## chalcopyrite AlCuTe<sub>2</sub>, substitutional lithium impurity at the copper site, 1 in 8
HSE06 hybrid DFT results
remark: doubtful: it includes the strain energy of another functional's geometry
energy of substitution: -1.30 eV

## Ir<sub>3</sub>RuSc<sub>4</sub> [I4/mmm], neutral ruthenium monovacancy, 32-atom cell, from the pure elements
r2SCAN meta-GGA results
formation energy E<sub>f</sub>: 1.41 eV

## CaCdCs<sub>2</sub>I<sub>6</sub>, (10-10)-oriented film, about 7 Å thick
rev-vdW-DF2 results
calculated direct gap E<sub>g</sub>,dir: 2.644 eV

## Sc2SnN [R-3m]
HSE06 hybrid DFT results
remark: doubtful: it includes the strain energy of another functional's geometry
ΔH<sub>f</sub>: -1.36 eV per atom

## CaPt3PdB [P6/mmm], Cu substituting for Pd, 1 in 6
DFT (PBEsol) results
energy of substitution: 0.11 eV

## I<sub>3</sub>La [Cmcm], atomically thin sheet, 3 layers
r²SCAN+D3(BJ) results
cleaving energy: 0.24 J/m2

## MgSc2Au4In, (11-20) film, about 12 Å thick ({110} on the underlying cubic axes), with Sn for the outermost In
HSE06 hybrid DFT results
density of states within about 0.2 eV of the Fermi energy: 0.398 states/eV per atom

## Ni<sub>3</sub>Rh [I4/mmm]
optB86b-vdW results
remark: doubtful: it includes the strain energy of another functional's geometry
ΔH<sub>f</sub>: 0.03 eV per atom

## N<sub>5</sub>Nb<sub>4</sub> [I4/m], (110) face, 19.3 Å film
r²SCAN+SOC results
density of states within about 0.2 eV of the Fermi energy: 0.195 states/eV per atom

## YZnGa3, (100) film, about 8 Å thick
HSE06 hybrid DFT results
work function: 4.23 eV

## Cu<sub>2</sub>O<sub>3</sub>Sr [Pmmn]
r2SCAN meta-GGA results
length of lattice vector a: 3.927 Å
lattice parameter b: 11.48 Å
unit-cell edge length c: 3.512 Å

## ordered Cd<sub>0.25</sub>Zn<sub>0.75</sub>S<sub>0.75</sub>Te<sub>0.25</sub> [P3m1]
r2SCAN meta-GGA results
length of lattice vector a: 3.979 Å
unit-cell edge length c: 26.75 Å